DFT results

compound & system & functional & remark & highest harmonic wavenumber of H [cm-1] & Bader charge of H [e] \\
\hline
interstitial H in amorphous InGaZnO4 of low density (5.24 g/cm³) & charge -1, with H bonded to In at 1.84 Å, In at 1.87 Å, and 2.40 Å from the nearest O & r2SCAN meta-GGA & a learned potential made the glass; this method's wavenumbers just missed their lab check & 1525 & -0.39 \\